Simulation summary

* Ga₁₅AlN₁₆ (No. 156): r2SCANh calculated band gap with SOC 3.26 eV, density ρ 6.00 g/cm^3, decomposition energy ΔEd (compound minus competing phases) 1 meV atom⁻¹